Computed values

In experiments on SiO2 (P3221), a = 4.913, c = 5.405 Å (α-quartz). Within DFT (PBEsol), alpha-quartz SiO$_2$ is found to have an a of 4.959 Å and a lattice parameter c of 5.452 Å.

Within DFT (PBEsol), TaNb2N3 [Amm2] is found to have an a of 2.862 Å, a b of 2.932 Å and a lattice parameter c of 15.23 Å.